## Al4PAsSb2 (Amm2)
DFT-PBEsol results
me*: 0.16 m₀

## AlBiV2O8 (P-1)
LAK results
remark: doubtful
me*: 2.60 m₀

## Zn3STe2 (Imm2)
WC results
me*: 0.11 m₀

## CuI (P-3m1), sheet, 1 layer
DFT (LDA) results
me*: 0.30 m₀

## Na8Mo2N4SO3 (P1)
DFT-r2SCAN results
me*: 1.06 m₀

## CaMgMo2O8 (P422)
HSE03 results
me*: 1.78 m₀

## CoSeBr (C2/m), sheet, 4 layers
HISS results
me*: 0.45 m₀

## Ca2MgPAs (Cmc21)
TASK results
me*: 0.41 m₀

## ordered Hf0.25Zr0.75O2 (Pm)
DFT-r2SCAN results
me*: 1.09 m₀

## CdI2-type CaI2 (P-3m1)
HSE06+D3 results
me*: 0.69 m₀

## KScSeTe (R3m)
HSE03 results
me*: 0.61 m₀

## Ca4O3F2 (C2/m)
r2SCAN+D4 results
me*: 0.56 m₀

## InGeTe3 (P-31m)
SG4 results
me*: 0.08 m₀

## Si3GeS8 (I-42m)
r2SCAN+D3(BJ) results
me*: 0.58 m₀

## NaAlPb2O6 (R3)
DFT-PBEsol results
me*: 0.27 m₀

## Mg2CdZn2Se5 (Imm2)
HISS results
me*: 0.17 m₀

## ScSb3Se4Te2 (Pm)
MVS results
me*: 0.45 m₀

## SrLaScSnO6 (R3)
DFT-PBEsol results
me*: 0.80 m₀

## MgAlGaSnAs4 (I-4)
mTASK results
me*: 0.15 m₀

## HfPtS4 (C2/m)
r2SCAN+D3(BJ) results
me*: 0.63 m₀

## SrB2SnS6 (P-1)
DFT-PBEsol results
me*: 0.91 m₀

## CdAl4P4S (Cm)
DFT-r2SCAN results
remark: doubtful
me*: 0.35 m₀

## MgCdHg2Se4 (P-1)
DFT-r2SCAN results
me*: 0.29 m₀

## YInSe3 (P3m1)
r2SCAN+D3(BJ) results
me*: 0.19 m₀

## KInP (P-1)
DFT-PBEsol results
remark: doubtful: it relaxed to a cell whose proportions differ from the given one's by over 8%
me*: 0.22 m₀

## ZrMoWO8 (Cc)
DFT-PBEsol results
me*: 2.05 m₀

## ZnAs2 (Pna21)
DFT (LDA) results
remark: doubtful
me*: 0.13 m₀
measured: ZnAs2 (monoclinic, P21/c): electron mass 0.35 m_e

## Pb2Ti4O9Cl2 (C2/m)
DFT-r2SCAN results
me*: 3.87 m₀

## Ge3AsP2 (C2/m)
DFT (LDA) results
me*: 0.37 m₀

## ordered GaSe0.75S0.25 (C2/m), two-dimensional structure, 3-layer
r2SCAN+rVV10 results
me*: 0.27 m₀

## SnPt2O6 (C2/m), two-dimensional structure, 2-layer
DFT-PBEsol results
remark: doubtful
me*: 1.16 m₀

## NaLiV2Se3S (C2/m)
DFT-r2SCAN results
me*: 0.90 m₀